{"compound": "Ca8Rh3Au2 intermetallic", "space_group": "Cmmm", "method": "DFT-r2SCAN", "unscreened free-electron (Drude) plasma energy [eV]": 1.99, "lowest bare plasma energy over all polarisations [eV]": 1.80, "position of the lowest plasmon resonance [eV]": 8.50, "quasi-static Q_LSPR (−ε1/ε2) at 633 nm": 0.61, "solar energy absorption of an opaque layer [%]": 40, "T_vis of a 10 nm film [%]": 38}
{"compound": "platinum silver boride (Pt2AgB2)", "space_group": "I4/mmm", "method": "DFT-r2SCAN", "unscreened free-electron (Drude) plasma energy [eV]": 5.95, "lowest bare plasma energy over all polarisations [eV]": 3.99, "position of the lowest plasmon resonance [eV]": 15.59, "solar energy absorption of an opaque layer [%]": 44, "T_vis of a 10 nm film [%]": 22, "width of the photon-energy range with hyperbolic dispersion [eV]": 0.30}
{"compound": "CrFeRh2 intermetallic", "space_group": "I-4m2", "method": "DFT-r2SCAN", "unscreened free-electron (Drude) plasma energy [eV]": 3.88, "lowest bare plasma energy over all polarisations [eV]": 3.45, "position of the lowest plasmon resonance [eV]": 9.78, "quasi-static Q_LSPR (−ε1/ε2) at 633 nm": 0.11, "solar energy absorption of an opaque layer [%]": 35, "T_vis of a 10 nm film [%]": 13}
{"compound": "La2Pt3AuZn4", "space_group": "P-4m2", "method": "DFT-r2SCAN", "unscreened free-electron (Drude) plasma energy [eV]": 4.71, "lowest bare plasma energy over all polarisations [eV]": 3.66, "position of the lowest plasmon resonance [eV]": 10.89, "quasi-static Q_LSPR (−ε1/ε2) at 633 nm": 0.60, "solar energy absorption of an opaque layer [%]": 36, "T_vis of a 10 nm film [%]": 36}
{"compound": "BaLaPt2 intermetallic", "space_group": "P4/mmm", "method": "DFT-r2SCAN", "unscreened free-electron (Drude) plasma energy [eV]": 4.50, "lowest bare plasma energy over all polarisations [eV]": 3.78, "position of the lowest plasmon resonance [eV]": 11.24, "solar energy absorption of an opaque layer [%]": 51, "T_vis of a 10 nm film [%]": 25, "width of the photon-energy range with hyperbolic dispersion [eV]": 0.00}
{"compound": "ScZr2TaC4", "space_group": "P2/m", "method": "DFT-r2SCAN", "unscreened free-electron (Drude) plasma energy [eV]": 3.45, "lowest bare plasma energy over all polarisations [eV]": 3.39, "position of the lowest plasmon resonance [eV]": 16.69, "solar energy absorption of an opaque layer [%]": 51, "T_vis of a 10 nm film [%]": 32, "width of the photon-energy range with hyperbolic dispersion [eV]": 0.00}
{"compound": "Sr2PtAg intermetallic", "space_group": "Amm2", "method": "DFT-r2SCAN", "unscreened free-electron (Drude) plasma energy [eV]": 3.98, "lowest bare plasma energy over all polarisations [eV]": 3.17, "position of the lowest plasmon resonance [eV]": 1.08, "width Δ(ħω) of the transparency band above the plasmon [eV]": 0.00, "quasi-static Q_LSPR (−ε1/ε2) at 633 nm": 0.27, "solar energy absorption of an opaque layer [%]": 51}
{"compound": "TiPd2 intermetallic", "space_group": "Immm", "method": "DFT-r2SCAN", "unscreened free-electron (Drude) plasma energy [eV]": 4.38, "lowest bare plasma energy over all polarisations [eV]": 3.73, "position of the lowest plasmon resonance [eV]": 10.12, "solar energy absorption of an opaque layer [%]": 47, "T_vis of a 10 nm film [%]": 19, "width of the photon-energy range with hyperbolic dispersion [eV]": 0.00}
{"compound": "SrYMgIn intermetallic", "space_group": "P4mm", "method": "DFT-r2SCAN", "unscreened free-electron (Drude) plasma energy [eV]": 3.32, "lowest bare plasma energy over all polarisations [eV]": 2.00, "position of the lowest plasmon resonance [eV]": 10.93, "quasi-static Q_LSPR (−ε1/ε2) at 633 nm": 0.34, "solar energy absorption of an opaque layer [%]": 42, "T_vis of a 10 nm film [%]": 30}
{"compound": "Rh5Ga4Sn intermetallic", "space_group": "P4/mmm", "method": "DFT-r2SCAN", "unscreened free-electron (Drude) plasma energy [eV]": 4.16, "lowest bare plasma energy over all polarisations [eV]": 4.10, "position of the lowest plasmon resonance [eV]": 19.30, "solar energy absorption of an opaque layer [%]": 45, "T_vis of a 10 nm film [%]": 27, "width of the photon-energy range with hyperbolic dispersion [eV]": 0.00}
{"compound": "Zr6MnSi2", "space_group": "P-62m", "method": "DFT-r2SCAN", "unscreened free-electron (Drude) plasma energy [eV]": 2.54, "lowest bare plasma energy over all polarisations [eV]": 2.02, "position of the lowest plasmon resonance [eV]": 16.88, "quasi-static Q_LSPR (−ε1/ε2) at 633 nm": 0.04, "solar energy absorption of an opaque layer [%]": 42, "T_vis of a 10 nm film [%]": 24}
{"compound": "lanthanum yttrium selenide (LaY2Se4)", "space_group": "Cmcm", "method": "r2SCAN+rVV10", "unscreened free-electron (Drude) plasma energy [eV]": 2.29, "lowest bare plasma energy over all polarisations [eV]": 1.44, "position of the lowest plasmon resonance [eV]": 16.27, "solar energy absorption of an opaque layer [%]": 74, "T_vis of a 10 nm film [%]": 85, "width of the photon-energy range with hyperbolic dispersion [eV]": 0.16}
{"compound": "Mg3Al intermetallic", "space_group": "I4/mmm", "method": "DFT-r2SCAN", "unscreened free-electron (Drude) plasma energy [eV]": 8.11, "lowest bare plasma energy over all polarisations [eV]": 8.02, "position of the lowest plasmon resonance [eV]": 12.11, "quasi-static Q_LSPR (−ε1/ε2) at 633 nm": 2.1, "solar energy absorption of an opaque layer [%]": 13, "T_vis of a 10 nm film [%]": 18}
{"compound": "Ba2Sc2Sb2P", "space_group": "I4/mmm", "method": "r2SCAN+rVV10", "unscreened free-electron (Drude) plasma energy [eV]": 2.02, "lowest bare plasma energy over all polarisations [eV]": 1.24, "position of the lowest plasmon resonance [eV]": 10.61, "solar energy absorption of an opaque layer [%]": 64, "T_vis of a 10 nm film [%]": 37, "width of the photon-energy range with hyperbolic dispersion [eV]": 0.00}
{"compound": "calcium rhodium antimonide (CaRh2Sb2)", "space_group": "C2/m", "method": "DFT-r2SCAN", "unscreened free-electron (Drude) plasma energy [eV]": 3.94, "lowest bare plasma energy over all polarisations [eV]": 3.25, "position of the lowest plasmon resonance [eV]": 13.79, "solar energy absorption of an opaque layer [%]": 50, "T_vis of a 10 nm film [%]": 30, "width of the photon-energy range with hyperbolic dispersion [eV]": 0.00}
{"compound": "NbPd6Ga", "space_group": "P4/mmm", "method": "DFT-r2SCAN", "unscreened free-electron (Drude) plasma energy [eV]": 2.47, "lowest bare plasma energy over all polarisations [eV]": 2.42, "position of the lowest plasmon resonance [eV]": 20.79, "solar energy absorption of an opaque layer [%]": 37, "T_vis of a 10 nm film [%]": 10, "width of the photon-energy range with hyperbolic dispersion [eV]": 0.00}
{"compound": "TiV2Al intermetallic", "space_group": "F-43m", "method": "DFT-r2SCAN", "unscreened free-electron (Drude) plasma energy [eV]": 3.19, "position of the lowest plasmon resonance [eV]": 7.74, "solar energy absorption of an opaque layer [%]": 46, "T_vis of a 10 nm film [%]": 24, "interband ε2 averaged over 800–2500 nm": 27}
{"compound": "nickel cobalt selenide (NiCo2Se6)", "space_group": "C2/m", "method": "r2SCAN+rVV10", "unscreened free-electron (Drude) plasma energy [eV]": 2.97, "lowest bare plasma energy over all polarisations [eV]": 1.91, "position of the lowest plasmon resonance [eV]": 21.00, "solar energy absorption of an opaque layer [%]": 49, "T_vis of a 10 nm film [%]": 27, "width of the photon-energy range with hyperbolic dispersion [eV]": 0.00}
{"compound": "Ca4Pt3", "space_group": "R-3m", "method": "DFT-r2SCAN", "unscreened free-electron (Drude) plasma energy [eV]": 2.98, "lowest bare plasma energy over all polarisations [eV]": 2.87, "position of the lowest plasmon resonance [eV]": 10.33, "quasi-static Q_LSPR (−ε1/ε2) at 633 nm": 0.01, "solar energy absorption of an opaque layer [%]": 44, "T_vis of a 10 nm film [%]": 26}
{"compound": "Hf6ZnIn5 intermetallic", "space_group": "Cmmm", "method": "DFT-r2SCAN", "unscreened free-electron (Drude) plasma energy [eV]": 4.88, "lowest bare plasma energy over all polarisations [eV]": 3.69, "position of the lowest plasmon resonance [eV]": 14.18, "solar energy absorption of an opaque layer [%]": 46, "T_vis of a 10 nm film [%]": 29, "width of the photon-energy range with hyperbolic dispersion [eV]": 0.00}
{"compound": "Nb2V3Ru", "space_group": "R-3m", "method": "DFT-r2SCAN", "unscreened free-electron (Drude) plasma energy [eV]": 3.86, "lowest bare plasma energy over all polarisations [eV]": 3.64, "position of the lowest plasmon resonance [eV]": 10.08, "solar energy absorption of an opaque layer [%]": 38, "T_vis of a 10 nm film [%]": 11, "width of the photon-energy range with hyperbolic dispersion [eV]": 0.00}
{"compound": "V5Mo4Ru intermetallic", "space_group": "P4/mmm", "method": "DFT-r2SCAN", "unscreened free-electron (Drude) plasma energy [eV]": 5.95, "lowest bare plasma energy over all polarisations [eV]": 5.04, "position of the lowest plasmon resonance [eV]": 11.18, "quasi-static Q_LSPR (−ε1/ε2) at 633 nm": 0.05, "solar energy absorption of an opaque layer [%]": 34, "T_vis of a 10 nm film [%]": 14}
{"compound": "Mg2CuAu", "space_group": "Fm-3m", "method": "DFT-r2SCAN", "unscreened free-electron (Drude) plasma energy [eV]": 8.38, "position of the lowest plasmon resonance [eV]": 9.39, "quasi-static Q_LSPR (−ε1/ε2) at 633 nm": 0.91, "solar energy absorption of an opaque layer [%]": 18, "T_vis of a 10 nm film [%]": 21, "interband ε2 averaged over 800–2500 nm": 20}
{"compound": "anilite (Cu7S4)", "method": "DFT-r2SCAN", "unscreened free-electron (Drude) plasma energy [eV]": 1.84, "lowest bare plasma energy over all polarisations [eV]": 1.09, "position of the lowest plasmon resonance [eV]": 18.72, "solar energy absorption of an opaque layer [%]": 71, "T_vis of a 10 nm film [%]": 58, "width of the photon-energy range with hyperbolic dispersion [eV]": 0.00}
{"compound": "CoIr3 intermetallic", "space_group": "P6_3/mmc", "method": "DFT-r2SCAN", "unscreened free-electron (Drude) plasma energy [eV]": 5.65, "quasi-static Q_LSPR (−ε1/ε2) at 633 nm": 0.26, "solar energy absorption of an opaque layer [%]": 29, "T_vis of a 10 nm film [%]": 10, "width of the photon-energy range with hyperbolic dispersion [eV]": 0.00, "interband ε2 averaged over 800–2500 nm": 67}
{"compound": "CaAu2GaGe", "space_group": "P4/nmm", "method": "DFT-r2SCAN", "unscreened free-electron (Drude) plasma energy [eV]": 5.72, "position of the lowest plasmon resonance [eV]": 12.86, "quasi-static Q_LSPR (−ε1/ε2) at 633 nm": 0.27, "solar energy absorption of an opaque layer [%]": 35, "T_vis of a 10 nm film [%]": 33, "width of the photon-energy range with hyperbolic dispersion [eV]": 0.00}
{"compound": "zirconium silver nitride (Zr4AgN2)", "space_group": "Cmcm", "method": "DFT-r2SCAN", "unscreened free-electron (Drude) plasma energy [eV]": 2.91, "lowest bare plasma energy over all polarisations [eV]": 2.36, "position of the lowest plasmon resonance [eV]": 15.27, "solar energy absorption of an opaque layer [%]": 46, "T_vis of a 10 nm film [%]": 27, "width of the photon-energy range with hyperbolic dispersion [eV]": 0.00}
{"compound": "scandium manganese germanide (Sc2MnGe2)", "space_group": "P4/mbm", "method": "DFT-r2SCAN", "unscreened free-electron (Drude) plasma energy [eV]": 2.88, "lowest bare plasma energy over all polarisations [eV]": 2.60, "position of the lowest plasmon resonance [eV]": 16.31, "solar energy absorption of an opaque layer [%]": 51, "T_vis of a 10 nm film [%]": 33, "width of the photon-energy range with hyperbolic dispersion [eV]": 0.00}
{"compound": "C15 ZrV2", "method": "DFT-r2SCAN", "unscreened free-electron (Drude) plasma energy [eV]": 3.38, "position of the lowest plasmon resonance [eV]": 9.67, "quasi-static Q_LSPR (−ε1/ε2) at 633 nm": 0.02, "solar energy absorption of an opaque layer [%]": 37, "T_vis of a 10 nm film [%]": 15, "interband ε2 averaged over 800–2500 nm": 43}
{"compound": "LaMg9Ga3 intermetallic", "space_group": "C2/m", "method": "DFT-r2SCAN", "unscreened free-electron (Drude) plasma energy [eV]": 4.45, "lowest bare plasma energy over all polarisations [eV]": 3.54, "position of the lowest plasmon resonance [eV]": 11.92, "quasi-static Q_LSPR (−ε1/ε2) at 633 nm": 0.87, "solar energy absorption of an opaque layer [%]": 24, "T_vis of a 10 nm film [%]": 18}
{"compound": "CaYZnGa intermetallic", "space_group": "F-43m", "method": "DFT-r2SCAN", "unscreened free-electron (Drude) plasma energy [eV]": 4.20, "position of the lowest plasmon resonance [eV]": 12.65, "solar energy absorption of an opaque layer [%]": 40, "T_vis of a 10 nm film [%]": 19, "interband ε2 averaged over 800–2500 nm": 34}
{"compound": "Pd5Zn3 intermetallic", "space_group": "Cmmm", "method": "DFT-r2SCAN", "unscreened free-electron (Drude) plasma energy [eV]": 5.51, "lowest bare plasma energy over all polarisations [eV]": 5.01, "quasi-static Q_LSPR (−ε1/ε2) at 633 nm": 0.41, "solar energy absorption of an opaque layer [%]": 36, "T_vis of a 10 nm film [%]": 26, "width of the photon-energy range with hyperbolic dispersion [eV]": 0.00}